First-principles data

* gaseous SbHMe, name: hydrido(methyl)antimony: binary-encounter-Bethe (BEB) theory on G0W0 levels//ωB97X-D3(BJ) (remark: not checked against measurements) 10 eV total electron ionisation (EI) cross-section 0.396 Å², 12 eV total electron ionisation (EI) cross-section 1.21 Å², 15 eV total electron ionisation (EI) cross-section 2.57 Å², 20 eV total electron ionisation (EI) cross-section 4.77 Å², 30 eV total electron ionisation (EI) cross-section 7.41 Å², 50 eV total electron ionisation (EI) cross-section 8.88 Å²
* gaseous InCl(OH), name: chloro(hydroxo)indium: binary-encounter-Bethe (BEB) theory on G0W0 levels//ωB97X-D3(BJ) (remark: not checked against measurements) 10 eV total electron ionisation (EI) cross-section 0.0893 Å², 12 eV total electron ionisation (EI) cross-section 0.421 Å², 15 eV total electron ionisation (EI) cross-section 1.77 Å², 20 eV total electron ionisation (EI) cross-section 3.90 Å², 30 eV total electron ionisation (EI) cross-section 6.67 Å², 50 eV total electron ionisation (EI) cross-section 9.20 Å²
* gaseous SiBrI, name: bromoiodosilylene: binary-encounter-Bethe (BEB) theory on G0W0 levels//ωB97X-D3(BJ) (remark: not checked against measurements) 10 eV total electron ionisation (EI) cross-section 0.152 Å², 12 eV total electron ionisation (EI) cross-section 1.39 Å², 15 eV total electron ionisation (EI) cross-section 4.06 Å², 20 eV total electron ionisation (EI) cross-section 7.62 Å², 30 eV total electron ionisation (EI) cross-section 11.6 Å², 50 eV total electron ionisation (EI) cross-section 13.6 Å²